First-principles data

an extra Mo atom in amorphous Al3O3N, charge 0, mean over cells | r2SCAN meta-GGA (remark: a learned potential made the glass; an electronic state is unsure) | Bader charge of Mo at the migration saddle point: 0.19 e | total magnetisation at the diffusion saddle point: 4 μB | distance between Mo and the closest neighboring atom in the activated state of migration: 2.15 Å | E_strain of the glass (transition state of migration): 3.89 eV